First-principles data

| formula | symmetry | method | remark | result | lab value |
|---|---|---|---|---|---|
| Co3 Ga1 Mg2 | R-3m, #166 | r²SCAN | - | calculated bandgap 0.00 eV | - |
| ZnSe (zinc monoselenide) | P6_3mc, #186 | GGA-PBEsol | doubtful | ε(0) 10.2 | ZnSe (F-43m): static permittivity = 8.66 |